DFT results

compound, symmetry, system, method, remark, result, expt.
Al1 O7 Sn2 Tb1, P2₁/c, -, DFT-HSE06, 4f levels left out, calculated minimum direct energy gap 4.01 eV, -
Au1 Cu1 Te4, P2/c, "V_Au×, under gold-rich conditions", r2SCAN+rVV10, -, E_form 1.2 eV, -
CrB-type PrNi, -, -, DFT-r2SCAN, -, theoretical density 7.48 g/cm^3; formation energy with respect to competing phases -13 meV per atom; DOS(EF) 0.77 per eV per atom, -
ScNi2As2, P4/nmm, -, DFT-r2SCAN, -, volume 15 Å^3/atom, -
ordered Hf₀.₂Zr₀.₈N, I4/m, Bᵢ, DFT-r2SCAN, -, change in total magnetic moment of the cell on adding one B atom 0.00 μB, -
L10 TiRh, -, -, r2SCAN+rVV10, -, enthalpy of formation -0.8 eV/atom, "TiRh (phase not stated): formation enthalpy -143 kJ/mol (calorimetry at 1400 K, high-temperature mixing calorimetry)"
Ca1 In1 Zn1, Pnma, -, r2SCAN+rVV10, -, elongation of the Wulff polyhedron 1.17; equilibrium crystal shape (ECS) flatness 1.083; fraction of the Wulff shape covered by the predominant {hkl} family 40 %; weighted surface energy of the Wulff shape 0.95 J m⁻²; E_form (5 nm NP) -0.290 eV/atom; ECS sphericity 0.93, -
Sn1 Sr3 Tl2, Cmmm, -, DFT-r2SCAN, -, volume 33 Å^3/atom, -